Computed values

crystal & case & functional & remark & result \\
\hline
I41/amd Mo2N(100) on Fdd2 Au2O3(110) & - & r2SCAN+rVV10 & - & shortest distance across 2.01 Å; interface dipole -1.97 eV \\
largely disordered Hf$_3$Ru on an a-Al$_2$O$_3$ substrate, interfacial oxygen 7 nm⁻² & - & r²SCAN & a learned potential made the glass; this method failed its lab check & effective work function 3.604 eV \\
trigonal Pr$_2$O$_2$S(01$\bar{1}$1)/orthorhombic BaZnOS(010) & - & r2SCAN+rVV10 & - & work of separation 0.59 J/m²; shortest distance across 2.89 Å; interface dipole -0.43 eV \\
P63/mcm Ti5Si3(10-10) on F-43m CdSe(110) & - & r2SCAN+rVV10 & this method failed a lab check: work of separation & work of separation 2.17 J/m² \\
tetragonal PtS(101) with a CsCl-type TiTc(100) overlayer & - & r2SCAN+rVV10 with HSE06 band edges & this method failed a lab check: a barrier's change between two metals on one substrate & electron barrier 1.00 eV; hole barrier 0.57 eV \\
cubic BP(110)/trirutile-type MgTa$_2$O$_6$(100) & - & r2SCAN+rVV10 & - & work of separation 2.62 J/m²; shortest distance across 1.49 Å; interface dipole 0.80 eV \\
SrO(001) covered by Au(111) & - & r2SCAN+rVV10 with HSE06 band edges & - & electron barrier 3.16 eV \\
Pt in place of Zr at the interface of ZrB2(0001) on GaN(0001) & 0.71×10¹⁴ per cm² & r²SCAN & an idealized interface; this method failed its lab check on Si and Ge & segregation energy (from the interior of ZrB2) -3.43 eV \\
6H-SiC(0001) covered by Y$_3$Ge$_5$ & - & r²SCAN & - & interface energy 1.50 J/m² \\
AlSb(001) covered by Re & - & r2SCAN with HSE06 band edges & this method failed a lab check: a barrier's change between two contacts on one III–V crystal; this method failed a lab check: a barrier's change between two nitrides or other such compounds on Si or Ge & electron barrier 1.01 eV; hole barrier 0.56 eV \\
Sn in place of Ga at the interface of Al(001) on GaAs(001), ending in As & 1.56×10¹⁴ per cm² & r²SCAN & the reference site may not be converged; an idealized interface; this method failed its lab check on Si and Ge & segregation energy (from the interior of GaAs) -0.76 eV \\
FeB-type ZrGe(110)/tetragonal InGaSb$_2$(100) [zincblende (110)] & - & r2SCAN+rVV10 & this method failed a lab check: work of separation & work of separation 1.22 J/m² \\